free-standing (001) slab of antipolar orthorhombic (Pbca) ZrO2 with 6 cation layers, indexed with a = 10.1 Å, b = 5.3 Å, c = 5.1 Å, clean slab biaxially strained by +3% by r2SCAN+rVV10 (remark: this method missed its lab check; it may have no barrier to the lower form; only metastable) -> surface relaxation of the metal-layer spacing d_1,2 compared with the bulk crystal (first layer outermost, mean of both surfaces) 1.4 %, surface relaxation of the metal-layer spacing d_2,3 compared with the bulk crystal (first layer outermost, mean of both surfaces) 2.2 %, surface relaxation of the metal-layer spacing d_3,4 compared with the bulk crystal (first layer outermost, mean of both surfaces) 2.0 %